DFT results

When SiH$_{3}$SiH$_{2}$SiH$_{2}$* → SiH$_{2}$SiH$_{2}$* + SiH$_{3}$* over the Si-terminated (011) facet of RhSi (MnP-type structure, b < a < c) is calculated with r2SCAN+rVV10//rev-vdW-DF2 (remark: not checked against measurements), the ΔE$_{r}$ (each adsorbed species calculated separately) is -0.95 eV.